First-principles data

We ran r2SCAN+rVV10 on an inhibitor layer of pentanenitrile (bound by BuCN → C5H8N* + ½ H2) on bare Mo(110) (1.54 nm² cell, 0.7 molecules per nm²) and found that its work function is 4.25 eV. When initially bare Cu(110), after adsorbing 16.7 F per nm² (0.72 nm² cell) is calculated with r2SCAN+rVV10 (remark: a rebuilt layer, which a real surface needn't reach; this method missed its lab check on level shifts), the work function is 6.35 eV and the change in work function from the unmodified surface is 1.81 eV. We ran rev-vdW-DF2 on ruthenium (10-15) substrate carrying an adsorbed layer of atomic hydrogen (periodic surface cell of 1.35 square nanometres) and found that its work function (0.7 per nm²) is 4.90 eV, its mean Bader charge per adsorbate (0.7 per nm²) is -0.27 e, its work function (3.0 per nm²) is 5.12 eV, its mean Bader charge per adsorbate (3.0 per nm²) is -0.28 e, its work function (5.9 per nm²) is 5.36 eV and its mean Bader charge per adsorbate (5.9 per nm²) is -0.25 e.